Calculated properties

- (0001)-oriented Ti₄Al₃ surface (space group P6₃/m, hexagonal), 11.2 Å slab: r²SCAN mean NN distance 2.726 Å, height difference between the highest and lowest nuclei in the film 9.091 Å, minimum distance between any two atoms 2.674 Å
- ScPd4Au (space group Cmmm), (100) surface, 4.0 Å film: r²SCAN mean NN distance 2.697 Å, height difference between the highest and lowest nuclei in the film 2.304 Å, minimum distance between any two atoms 2.621 Å
- γ-indium monoselenide, 2D slab, 1 ML: HSE06+D3 mean NN distance 2.641 Å, vertical distance between the top and bottom atoms 5.303 Å, lattice parameter a 4.023 Å
- Mo₂CoB₂, thin (100)-oriented layer, roughly 11 Å in thickness, outermost Co sites occupied by Rh: GGA-PBEsol mean NN distance 2.064 Å, vertical distance between the top and bottom atoms 9.749 Å, minimum distance d_min from a substitution site to any atom in the rest of the slab 2.140 Å
- (0001)-oriented Co₃Pd surface (space group P6₃/mmc, hexagonal), 8.2 Å slab: r²SCAN mean NN distance 2.439 Å, height difference between the highest and lowest nuclei in the film 6.385 Å, minimum distance between any two atoms 2.394 Å
- (110)-oriented RhNiAl₂ surface (space group Fm3̄m, cubic), 4.1 Å slab: r²SCAN mean NN distance 2.484 Å, height difference between the highest and lowest nuclei in the film 2.129 Å, minimum distance between any two atoms 2.472 Å
- (112̄0)-oriented Sc₃Zn₂Ga surface (space group P3̄m1, trigonal), 4.7 Å slab: r²SCAN mean NN distance 2.827 Å, height difference between the highest and lowest nuclei in the film 2.638 Å, minimum distance between any two atoms 2.807 Å
- Ca₄LaSe₅, thin (001)-oriented layer, thickness ≈ 15 Å, indexed as {100} in the underlying cubic cell, Mg substituted for the outermost Ca: GGA-PBEsol mean NN distance 2.796 Å, vertical distance between the top and bottom atoms 11.81 Å, minimum distance d_min from a substitution site to any atom in the rest of the slab 2.640 Å
- (112̄0)-oriented Pd₂Ga₂Al surface (space group P3̄m1, trigonal), 8.4 Å slab: r²SCAN mean NN distance 2.521 Å, height difference between the highest and lowest nuclei in the film 6.386 Å, minimum distance between any two atoms 2.506 Å
- Mo3IrPt2 (space group P2/m), (100) surface, 9.7 Å film: r²SCAN mean NN distance 2.690 Å, height difference between the highest and lowest nuclei in the film 7.956 Å, minimum distance between any two atoms 2.648 Å
- Ta₂S (space group P4/nmm, tetragonal), 2D slab, 2L: r2SCAN+D3(BJ) mean NN distance 2.590 Å, vertical distance between the top and bottom atoms 16.16 Å, mean interlayer distance 9.199 Å
- (101̄0)-oriented BaTaSe₃ surface (space group P6₃/mmc, hexagonal), 12.3 Å slab: r²SCAN mean NN distance 2.756 Å, height difference between the highest and lowest nuclei in the film 10.64 Å, minimum distance between any two atoms 2.587 Å
- (101̄0)-oriented CoPdSb₂ surface (space group P3̄m1, trigonal), 10.3 Å slab: r²SCAN mean NN distance 2.545 Å, height difference between the highest and lowest nuclei in the film 8.918 Å, minimum distance between any two atoms 2.471 Å
- KNaZnSe₂, thin (001)-oriented layer, thickness t ≈ 8 Å (ordered-cell indices), O substitution at the outermost Se sites: GGA-PBEsol mean NN distance 2.298 Å, vertical distance between the top and bottom atoms 5.239 Å, minimum distance d_min from a substitution site to any atom in the rest of the slab 1.813 Å
- CoCu5Al (space group I4mm), (100) surface, 3.9 Å film: r²SCAN mean NN distance 2.437 Å, height difference between the highest and lowest nuclei in the film 2.849 Å, minimum distance between any two atoms 2.119 Å
- (100)-oriented CsTl₂NbTe₄ surface (space group I4̄2m, tetragonal), 20.5 Å slab: HSE06 mean NN distance 2.936 Å, height difference between the highest and lowest nuclei in the film 19.79 Å, minimum distance between any two atoms 2.580 Å
- TlI3 (space group Pnma), (010) surface, 12.4 Å film: HSE06 mean NN distance 3.038 Å, height difference between the highest and lowest nuclei in the film 10.34 Å, minimum distance between any two atoms 2.819 Å
- BaMg2Ag4Zn (space group R-3m), (11-20) surface, 11.5 Å film: r²SCAN mean NN distance 2.786 Å, height difference between the highest and lowest nuclei in the film 9.756 Å, minimum distance between any two atoms 2.554 Å
- Mg2YIn3 (space group Cmmm), (100) surface, 4.5 Å film: r²SCAN mean NN distance 3.089 Å, height difference between the highest and lowest nuclei in the film 2.295 Å, minimum distance between any two atoms 3.006 Å
- Ag2Cu3 (space group P4/mmm), (100) surface, 9.7 Å film: r²SCAN mean NN distance 2.538 Å, height difference between the highest and lowest nuclei in the film 8.394 Å, minimum distance between any two atoms 2.397 Å
- (101̄0)-oriented ScTiNi surface (space group P6̄2m, hexagonal), 14.5 Å slab: GGA-PBEsol mean NN distance 2.428 Å, height difference between the highest and lowest nuclei in the film 13.29 Å, minimum distance between any two atoms 2.236 Å
- (112̄0)-oriented SrPdP surface (space group P6̄m2, hexagonal), 6.1 Å slab: r²SCAN mean NN distance 2.590 Å, height difference between the highest and lowest nuclei in the film 4.180 Å, minimum distance between any two atoms 2.301 Å
- (112̄0)-oriented ordered InP₀.₇₅As₀.₂₅ surface (space group P3m1, trigonal), 4.2 Å slab: HSE06 mean NN distance 2.498 Å, height difference between the highest and lowest nuclei in the film 2.799 Å, minimum distance between any two atoms 2.483 Å
- TiVO₄, thin (010)-oriented layer, ~8 Å thick ({100} of the parent tetragonal lattice), outermost O replaced by S: GGA-PBEsol mean NN distance 1.858 Å, vertical distance between the top and bottom atoms 8.212 Å, minimum distance d_min from a substitution site to any atom in the rest of the slab 2.334 Å